When ScOs3B2 [P6/mmm] is calculated with r2SCAN, the magnetic moment is 0.00 μB per atom.